Computed values

1. BaMg2SbBi (space group No. 156): PBEsol0 theoretical bandgap energy 1.85 eV
2. L12 Ir3Ta (space group No. 221), pressure: 2 GPa: HSE06 theoretical bandgap energy 0.00 eV
3. ordered Hg0.25Zn0.75S0.5Te0.5 (space group No. 160): vdW-DF-cx theoretical bandgap energy 0.00 eV
4. SrIrRhS6 (space group P312): HISS (remark: doubtful: it relaxed to a cell whose proportions differ from the given one's by over 8%) theoretical bandgap energy 0.00 eV
5. GeSiC2 (space group P-6m2), at 4.5 GPa: HSE06+D3(BJ) theoretical bandgap energy 1.90 eV
6. SrAg5 (space group P6/mmm), on the lattice of SrMg5: HSE06 theoretical bandgap energy 0.00 eV
7. Rb2PdH2 (space group I4/mmm): HSE06 theoretical bandgap energy 1.72 eV
8. ordered CaZn0.75Hg0.25As (space group No. 1): r²SCAN+D3(BJ)-ATM theoretical bandgap energy 0.70 eV
9. intermetallic Na4Ni5Pd (space group No. 8): HISS theoretical bandgap energy 0.00 eV
10. Ca2NI (space group No. 194): LDA theoretical bandgap energy 2.25 eV
11. ordered Mg0.25Hg0.5Zn0.25S (space group No. 160): HISS theoretical bandgap energy 2.03 eV
12. ordered AlSi0.5Ge0.5P (space group No. 8): HSE06 theoretical bandgap energy 1.42 eV
13. Sr2Zn3Al4Si (strontium zinc aluminum silicide) (space group No. 115): HSE06 theoretical bandgap energy 0.00 eV
14. CoPt (space group Pmma): PBEsol (remark: not the ground state) theoretical bandgap energy 0.00 eV; vs measured: CoPt (P4/mmm): band gap 0 eV (metallic, no gap)
15. Zr2Ag3 (space group P4/nmm), -2% biaxial strain in the (100) plane: HSE06 theoretical bandgap energy 0.00 eV
16. CsLiCdSe2 (cesium lithium cadmium selenide) (space group No. 119): DSH theoretical bandgap energy 3.27 eV